Q: What does r2SCAN meta-GGA give for Au3Ag2Ba8 (Cmmm)?
A: The 5d-projected local density of states at the Fermi level per eV per barium atom is 1.00, the 4d-projected local density of states at the Fermi level per eV per silver atom is 0.026 and the 5d-projected local density of states at the Fermi level per eV per gold atom is 0.045.

Task: estimate the r2SCAN meta-GGA result for La3WC3 (Cmcm).
Answer: d_NN(W–C) 1.96 Å and d_NN(La–C) 2.62 Å

Q: What does r2SCAN meta-GGA give for Pt7Rh3 (C2/m)?
A: The MFA critical temperature T_c is 513 K and the Θ_CW is 397 K.

Task: estimate the r2SCAN meta-GGA result for SnGaInO5 (P2/m).
Answer: bulk/shear modulus ratio 2.43, longitudinal acoustic velocity 6.25 km s⁻¹, shear wave velocity 3.23 km s⁻¹, average sound velocity 3.61 km s⁻¹, Debye temperature 459 K and minimum lattice thermal conductivity 1.3 W/mK

Task: estimate the r2SCAN meta-GGA result for Fe2ScGe2 (Pbcm).
Answer: energy above the convex hull 42 meV atom⁻¹, energy of cohesion 4.59 eV/atom and crystal density 6.92 g/cm3

Task: estimate the r2SCAN meta-GGA result for Al3WSc2 (P63/mmc).
Answer: unscreened intraband plasma energy 2.98 eV, lowest of the three principal unscreened plasma energies 2.50 eV, lowest plasmon excitation energy 16.11 eV, solar absorptance α_s (opaque) 44 %, daylight transmission at 10 nm thickness 21 % and energy width ΔE of the hyperbolic window 0.00 eV

Q: What does r2SCAN shifted to the HSE06 gap+SOC give for BiLaS3 (P21/m)?
A: The computed offset of the absorption onset above the band gap is 0.03 eV, the photon energy at which the direct absorption coefficient reaches 10 μm⁻¹ is 2.18 eV, the coefficient of direct absorption for 589 nm light is 7.3 per μm and the maximum theoretical PV efficiency for a 0.5-micrometer-thick absorber (direct absorption only) is 31.7 %.

Task: estimate the r2SCAN+rVV10 result for Tl6Hg2Te3 (P-1).
Answer: 450 nm reflectance 58 %, 550 nm reflectance 55 %, 633 nm reflectance 55 % and 650 nm reflectance 55 %